1. SrAu2ZnSi [I-4m2]: DFT (r2SCAN) formation energy per atom -0.5 eV per atom
2. Ti3Nb2Rh [Cmmm]: DFT (r2SCAN) optical absorption per unit volume of a small spherical particle in water between 400 and 700 nm 12 μm²/μm³, optical absorption per unit volume of a small spherical particle in water between 700 and 1350 nm 3.9 μm²/μm³
3. La5RhAu2 [Pbam]: DFT (r2SCAN) second-order elastic constant C11 54.4 GPa, second-order elastic constant C12 39.1 GPa, second-order elastic constant C13 38.5 GPa, second-order elastic constant C22 73.4 GPa, second-order elastic constant C23 42.6 GPa, second-order elastic constant C33 67.7 GPa
4. Ca2CuAu4Ga3 [P-4m2]: DFT (r2SCAN) partial DOS of Ca 3d states at EF per eV and Ca atom 0.38, partial DOS of Cu 3d states at EF per eV and Cu atom 0.10, partial DOS of Au 5d states at EF per eV and Au atom 0.10, partial DOS of Ga 4s states at EF per eV and Ga atom 0.069, partial DOS of Ga 4p states at EF per eV and Ga atom 0.64
5. C28H22CuN4O6 [P-1]: r2SCAN+rVV10 n(C 2p) per atom summed over filled states 2.7, normalized first moment of the occupied C 2p projected density of states about the VBM -5.38 eV, n(O 2p) per atom summed over filled states 4.6, normalized first moment of the occupied O 2p projected density of states about the VBM -3.86 eV
6. In3Sn3Se8 [R-3m]: r2SCAN+rVV10 width of the energy range where the principal components of Re ε differ in sign 0.05 eV, average interband ε₂ between 800 and 2500 nm 2.6
7. TiNbGaAl [Pmmm]: DFT (r2SCAN) Nb NQCC (absolute value) 33.7 MHz, highest ν_NQR(Nb) 5.24 MHz, main component Vzz of the EFG tensor at Ga -7.23 ×10²¹ V/m², asymmetry parameter of the electric field gradient at Ga 0.12, Ga NQCC (absolute value) 29.9 MHz, highest ν_NQR(Ga) 15.0 MHz
8. La8Sb3AsTe4 [R-3m]: r2SCAN+rVV10 optical absorption per unit volume of a small spherical particle in water between 400 and 700 nm 9.6 μm²/μm³, optical absorption per unit volume of a small spherical particle in water between 700 and 1350 nm 15 μm²/μm³